- B2 La3 N3 Ni2 [I4/mmm, #139]: anisotropic Eliashberg theory in PBEsol T$_c$ (aniso. Eliashberg) 1.5 K; vs lab value: superconducting temperature 15 K (synthesized at high pressure)
- Cu2FeSnTe4 [I-42m]: r²SCAN formation energy -0.1 eV/atom
- Ag1 Cd2 In1 S4 [Pmn2$_1$, #31]: HSE calculated minimum direct band gap 1.87 eV
- Ga2 Pt5 Zn1 [Cmmm, #65]: r²SCAN formation energy -0.6 eV/atom
- O6 Sn3 W1 [C2/c, #15], gap: HSE06, wavelength: 405, thickness: 500: r²SCAN with spin-orbit coupling, by independent particles and with the shift to HSE06's gap, at long wavelengths static refractive index (independent-particle approximation with spin-orbit coupling) 2.37, static-limit birefringence Δn(0) at the independent-particle level (SOC included) 0.099
- Ni1 O4 V1 [C2/c, #15], temperature: 300: r²SCAN+U (remark: without scattering by spins) phonon thermal conductivity κ$_{ph}$ in the direction where it is highest, from the Boltzmann equation with r2SCAN+U at 300 K 14.37 W m-1 K-1, average κ$_L$ at 300 K without isotope scattering (r2SCAN+U, phonon BTE) 10.84 W m-1 K-1, κ$_L$ along a at 300 K (BTE, r2SCAN+U) 13.48 W m-1 K-1, lattice contribution to the thermal conductivity along b at 300 K (Peierls–Boltzmann equation, r2SCAN with a Hubbard U correction) 10.19 W m-1 K-1, κ$_L$ along c at 300 K (r2SCAN+U, phonon BTE) 8.38 W m-1 K-1
- N2 Ti4 Zn1 [P6$_3$/mmc, #194]: Meep, on r²SCAN extinction ratio of the wire grid at 193 nm 20.0 dB, pass-axis transmittance of the wire grid at 193 nm 30 %
- InGeO3 [P-31m]: r²SCAN+rVV10 total magnetic moment per atom 0.0 μ_B/atom
- Cl1 In5 Se5 [P2$_1$/m, #11]: HSE calculated minimum direct band gap 1.47 eV
- Bi2 In2 S5 [P$\bar{3}$m1, #164]: r²SCAN+rVV10 (remark: only rough, in a semimetal) principal plasma energy ratio ħω_p,mid/ħω_p,max 1
- Se1 Te2 Zn3 [Cc, #9]: r²SCAN a-axis lattice thermal conductivity at 300 K (r2SCAN, phonon BTE) 10.70 W m-1 K-1, b-axis lattice thermal conductivity at 300 K from the Boltzmann transport equation with r2SCAN 9.50 W m-1 K-1, κ$_L$,c(300 K) from DFT (r2SCAN) + phonon BTE 10.52 W m-1 K-1, Λ at κ$_{cum}$/κ$_L$ = 0.5 (r2SCAN phonon BTE, 300 K) 129.4 nm, average LTC at 300 K excluding isotope scattering, from r2SCAN Boltzmann transport calculations 10.58 W m-1 K-1, four-phonon (4ph) share of scattering among the phonons responsible for heat transport at 300 K from the Peierls–Boltzmann equation in r2SCAN 14.5 %
- Cu1 Gd3 O6 [P$\bar{1}$, #2], temperature: 300: r²SCAN+U four-phonon contribution to the total scattering rate of heat-carrying phonons at 300 K (BTE, r2SCAN+U) 13.1 %, MFP above which phonons contribute half of κ$_L$ at 300 K from the Boltzmann transport equation with r²SCAN+U 21.3 nm
- MnTiO$_3$-I: r²SCAN+U MFP above which phonons contribute half of κ$_L$ at 300 K from the Boltzmann transport equation with r²SCAN+U 48.3 nm, four-phonon contribution to the total scattering rate of heat-carrying phonons at 300 K (BTE, r2SCAN+U) 7.0 %
- Lu2 Pb1 Te4 [P2/m, #10]: AMSET without the carriers' screening of phonons (r²SCAN's bands fitted to HSE06's, with spin-orbit coupling) POP share of the total electron scattering rate at 600 K (pure crystal) 97 %, AMSET peak σS² along the most favourable axis divided by σS² along the least favourable axis at equal n-type doping and 600 K 2.2, (S²σ)_max along the best-performing axis (n-type, T = 600 K, AMSET) 20.2 μW/(cm K²), electrical conductivity at an electron concentration of 10¹⁹ cm⁻³ and 600 K (AMSET) 36 S/cm, AMSET-calculated mobility at 600 K for an electron concentration of 10¹⁹ cm⁻³ 22 cm² V⁻¹ s⁻¹
- Sc2SbSe [Pmmn]: r²SCAN volume per atom 23 Å³/atom
- P4 Pr1 Rh6 [P$\bar{6}$, #174]: r²SCAN photon-energy span of the hyperbolic band 0.00 eV, chroma C* 3, L* value 77, CIE a* -3, CIE b* 0.0, smallest principal plasma frequency ħω_p 1.80 eV
- Ni4 O5 Zn1 [C2/m, #12]: r²SCAN+U (remark: without scattering by spins) κ$_L$ along a at 300 K (BTE, r2SCAN+U) 18.64 W m-1 K-1, lattice contribution to the thermal conductivity along b at 300 K (Peierls–Boltzmann equation, r2SCAN with a Hubbard U correction) 22.74 W m-1 K-1, κ$_L$ along c at 300 K (r2SCAN+U, phonon BTE) 18.80 W m-1 K-1, phonon thermal conductivity κ$_{ph}$ in the direction where it is highest, from the Boltzmann equation with r2SCAN+U at 300 K 22.74 W m-1 K-1, average κ$_L$ at 300 K without isotope scattering (r2SCAN+U, phonon BTE) 19.73 W m-1 K-1
- Ni13 Ti3 [P4/mmm, #123], gap: HSE06, wavelength: 193, period: 100, width: 30, height: 150: Meep, on PBEsol extinction ratio of the wire grid at 193 nm 9.7 dB, pass-axis transmittance of the wire grid at 193 nm 26 %
- chalcopyrite MgSiAs$_2$ [I$\bar{4}$2d, #122]: AMSET without the carriers' screening of phonons (r²SCAN's bands fitted to HSE06's, with spin-orbit coupling) μ$_e$ (AMSET, 600 K) 119 cm² V⁻¹ s⁻¹, n-type PF_max at 600 K calculated with AMSET 13.3 μW/(cm K²), Seebeck coefficient calculated with AMSET at 600 K and an electron concentration of 10¹⁹ cm⁻³ -256 μV K⁻¹, maximum figure of merit zT under electron doping at 600 K using an assumed lattice thermal conductivity 0.46, AMSET electron mobility along the second-best axis at 600 K 121 cm² V⁻¹ s⁻¹, polar optical phonon scattering rate of electrons in the pure crystal at 600 K 39.1 per ps
- Zr$_2$AlN MAX phase: r²SCAN incompressibility 151 GPa
- Cu1 F1 O3 P1 [P$\bar{1}$, #2]: HSE06+D3 formation energy -1.9 eV/atom
- Hf3CBi [Cmcm]: Meep, on r²SCAN+rVV10 extinction ratio of the wire grid at 193 nm 24.1 dB, pass-axis transmittance of the wire grid at 193 nm 30 %
- Hf1 Ir2 [I4$_1$/amd, #141]: r²SCAN volume per atom 16 Å³/atom
- C2 Nb3 [R$\bar{3}$m, #166]: rev-vdW-DF2 calculated band gap 0.0 eV